Calculated properties

crystal & symmetry & system & theory & remark & formation energy per atom [eV/atom] \\
\hline
Ba2SrCl6 & P-62m & - & rSCAN & doubtful: it includes the strain energy of another functional's geometry & -2.88 \\
PtNi3Al4 & Cmmm & - & PBEsol & - & -0.75 \\
NbTaScYO8 & P2, No. 3 & - & PBE & doubtful: it includes the strain energy of another functional's geometry & -3.12 \\
Al2YN3 & P-3m1, No. 164 & - & r2SCAN & doubtful: it includes the strain energy of another functional's geometry & -1.40 \\
Na3PS2Se2 & P21 & - & PBEsol & - & -0.83 \\
Bi2Sb2SeTe5 & Pm, No. 6 & atomically thin sheet, thickness 1 layer & PET-OMat-S+D3(BJ) (machine-learned potential) & - & -0.13 \\
Mn12Si3Ge & Pm-3m, No. 221 & - & PBEsol & doubtful & -0.33 \\
Sr3CrN3 & P63/m & - & PBE & - & -0.85 \\
Ti4SnZrHf2O16 & C2, No. 5 & - & PBE & - & -2.96 \\
Sc2Ti2O7 & C2/m & - & revTPSS & doubtful: it includes the strain energy of another functional's geometry & -3.26 \\
Co2RhRu & P4/mmm, No. 123 & - & MACE-MPA-0 (machine-learned potential) & - & 0.13 \\
Cu7Co4Si & P-43m, No. 215 & - & rev-vdW-DF2 & doubtful: it includes the strain energy of another functional's geometry & 0.52 \\
GeCrTe3 & R-3, No. 148 & atomically thin sheet, thickness 1 layer & PET-OMat-S+D3(BJ) (machine-learned potential) & - & -0.08 \\
Nb2TaN3 & R32, No. 155 & - & PBE & - & -1.14 \\
Mg2CdPbF8 & I4/mmm & - & PBEsol & - & -2.76 \\
In2Ga3BAl2P8 & Pm, No. 6 & - & PET-MAD-S 1.6 (machine-learned potential) & - & -0.41 \\
ZrHfN2S & Cm, No. 8 & - & MACE-MPA-0+D3(BJ) (machine-learned potential) & - & -1.76 \\
TiZrHf2N4 & Pmmm, No. 47 & - & AM05 & doubtful: it includes the strain energy of another functional's geometry & -1.82 \\
FeCo & P21/m, No. 11 & - & PBEsol & - & 0.01 \\
Hf2SnZrSi4O16 & Immm, No. 71 & - & r2SCAN & - & -2.89 \\
Ta2MoWS8 & - & sheet & PBEsol & - & -1.00 \\
Nb5TaCN2 & Cm, No. 8 & - & r2SCAN & - & -0.94 \\
Pt2Hf2SeS3Te4 & - & atomically thin sheet & PBE & - & -0.71 \\
SnSi2Ge3 & Cmc21, No. 36 & - & r2SCAN & - & 0.04 \\
MgGeN2 & P3m1, No. 156 & - & PET-OMat-S (machine-learned potential) & - & -0.43 \\
Ni3Ti3GeSi2 & P-6, No. 174 & - & r2SCAN & doubtful: it includes the strain energy of another functional's geometry & -0.78 \\
Be4Zn6SeS3Te6 & Pm & - & PET-MAD-S 1.6 (machine-learned potential) & - & -0.67 \\
Ir3Ni & Pm-3m, No. 221 & - & LDA & doubtful: it includes the strain energy of another functional's geometry & 0.11 \\
InAl2ScO6 & R3, No. 146 & - & r2SCAN & doubtful: it includes the strain energy of another functional's geometry & -3.07 \\
Ti3Hf2N5 & Immm, No. 71 & - & PBE & doubtful: it includes the strain energy of another functional's geometry & -1.89 \\
TaMoSe4 & Pmmn & sheet, 1 layer & optB88-vdW & doubtful: it includes the strain energy of another functional's geometry & -0.64 \\
In3PAsSb & Cm, No. 8 & - & vdW-DF & - & -0.19 \\